Simulation summary

Calculations on Rh₈V(110) surface in I4/mmm, #139 (film 11.3 angstroms in thickness) with HSE06 yield a work function of 4.79 eV.
Calculations on the point defect Sc_Ca in cubic inverse perovskite Ca₃GeO (1 in every 24 substituted) with PBEsol (remark: doubtful) yield a net spin moment of the cell of 0.219 μB and a largest spin moment on one atom of 0.038 μB.